D022 VNi3 (I4/mmm), +3.38% shear strain between [100] and [001] | MEAM (force field) | lowest zone-centre optic mode frequency (negative when imaginary): 128.8 cm^-1
Sc₃Sn (P6₃/mmc) | HSE06 | lowest zone-centre optic mode frequency (negative when imaginary): 109.4 cm^-1
Co₂Al₂Si (P3̄m1), [0001] axis strained uniaxially by -1% | PBEsol | lowest zone-centre optic mode frequency (negative when imaginary): 232.1 cm^-1
TaNbCu₃Ru₃ (P4mm), keeping the TaNbCu₃Al₃ lattice | PBEsol | lowest zone-centre optic mode frequency (negative when imaginary): 90.54 cm^-1
Nb5VMo2 (C2), -4.5% uniaxial strain along [100] | HSE06 | lowest zone-centre optic mode frequency (negative when imaginary): 146.9 cm^-1
Ag₂CdGeS₄ (I4̄), +0.75% isotropic strain within the (001) plane | r2SCAN | lowest zone-centre optic mode frequency (negative when imaginary): 25.57 cm^-1
ScZn₂ (P6/mmm), -3% isotropic strain within the (0001) plane | HSE06 | lowest zone-centre optic mode frequency (negative when imaginary): 115.5 cm^-1
HgAlSBr (P3m1), keeping the HgAlSCl lattice | HSE06+D3 | lowest zone-centre optic mode frequency (negative when imaginary): 16.79 cm^-1
Mg3AgAl3Ge2 (P-62m) | PBEsol | lowest zone-centre optic mode frequency (negative when imaginary): 92.34 cm^-1 | e-ph resistivity at 300 K (I ∥ ab): 20.21 uOhm cm | phonon resistivity ρph parallel to c at T = 300 K: 17.37 uOhm cm | electron-phonon coupling strength λ: 0.403 | electron mean free path at 300 K: 8.728 nm
HfPt₃S₈ (P3̄m1), +3% equibiaxial strain in (0001), other strain components zero | rVV10 | lowest zone-centre optic mode frequency (negative when imaginary): 17.57 cm^-1
MoIrAl (Imma) | PBEsol | lowest zone-centre optic mode frequency (negative when imaginary): -58.46 cm^-1
Ag₂CdHfSe₂Te₂ (Fmm2) | PBEsol | lowest zone-centre optic mode frequency (negative when imaginary): 23.05 cm^-1
NbTi₅C₆ (P3̄m1), [0001] axis strained uniaxially by -1.5% | r2SCAN | lowest zone-centre optic mode frequency (negative when imaginary): 109.9 cm^-1
HgZn₅Se₆ (C222) | Stillinger-Weber (force field) | lowest zone-centre optic mode frequency (negative when imaginary): 69.33 cm^-1
LiCuHfBr6 (R3), +2.25% shear strain between [1-100] and [0001] | HSE06+D3(BJ) | lowest zone-centre optic mode frequency (negative when imaginary): 41.98 cm^-1
Ba₂CoGa (R3m), keeping the Ba₂PtGa lattice | r2SCAN | lowest zone-centre optic mode frequency (negative when imaginary): 38.13 cm^-1
orthorhombic LaGaO₃, shear strain of +1.5% between the [001] and [010] directions | HSE06 | lowest zone-centre optic mode frequency (negative when imaginary): 76.88 cm^-1
CaMgAsCl (R-3m), at 3 GPa | r²SCAN+D3(BJ) | lowest zone-centre optic mode frequency (negative when imaginary): 89.56 cm^-1
Zn₂ScAl₃O₈ (R3̄m), keeping the Zn₂ScGa₃O₈ lattice | HSE06 | lowest zone-centre optic mode frequency (negative when imaginary): 153.9 cm^-1
Ga₄AlAs₃Sb₂ (R3m), -1.2% isotropic strain within the (101̄0) plane | PBEsol | lowest zone-centre optic mode frequency (negative when imaginary): 34.72 cm^-1
LiScC (F4̄3m) | LDA | lowest zone-centre optic mode frequency (negative when imaginary): 475.2 cm^-1
Zr₃TaC₂N₂ (R3̄m), +1.5% isotropic strain within the (0001) plane | PET-OMat-S (machine-learned potential) | lowest zone-centre optic mode frequency (negative when imaginary): 103.2 cm^-1
Lu₄PAsBiSb (P2/m) | MACE-MPA-0 (machine-learned potential) | lowest zone-centre optic mode frequency (negative when imaginary): 48.43 cm^-1
MgMn₂Se₂Te (Imm2) | r2SCAN (remark: not the ground state) | lowest zone-centre optic mode frequency (negative when imaginary): 56.21 cm^-1